DFT results

C_{Al}-C_{Al} in α-alumina (charge +2, Ci symmetry, local vibrational mode: the 3rd highest of 6, shared by the defect's C and C) was studied in r²SCAN, where its kinetic energy distribution (KED) fraction for one of the two C atoms in the defect equals 0.38, its modal KE fraction on the other defect C equals 0.37, its mode kinetic energy fraction on O at 1.31 Å from the defect C atom (higher value of 2 such neighbors) equals 0.06, its KE(O)/KE(mode) for O at 1.31 Å from defect C (lower ratio of 2 such atoms) equals 0.06, its mode kinetic energy fraction on O at 1.32 Å from the defect C atom (higher value of 2 such neighbors) equals 0.04 and its KE(O)/KE(mode) for O at 1.32 Å from defect C (lower ratio of 2 such atoms) equals 0.04. Within harmonic transition-state theory on optB88-vdW//rev-vdW-DF2, the bond-breaking step that turns adsorbed NH2 into adsorbed NH plus hydrogen adatom on Al/Rh-terminated RhAl(110) (remark: the same calculation in rev-vdW-DF2 missed its lab check on barriers) is found to have a 200 °C forward rate constant, log10(k/s⁻¹) of 4.5, a 300 °C forward rate constant, log10(k/s⁻¹) of 6.0, a 400 °C forward rate constant, log10(k/s⁻¹) of 7.1 and a log10 of the backward rate constant in site⁻¹ s⁻¹ at 300 °C and unit coverages of 2.5. Within CCSD(T)//ωB97X-D3(BJ), the gas-phase dissociation CoCp(CO)2 → CoCp(CO) + CO (remark: not checked against measurements; some of this molecule's thresholds have a large triples correction) is found to have a BDE(0 K) of 1.92 eV. Within ωB97M-V//ωB97X-D3(BJ), the gas-phase dissociation AuCl(C2H4)⁺ → AuCl + C2H4⁺ (remark: not checked against measurements) is found to have a 0 K dissociation energy of 2.59 eV.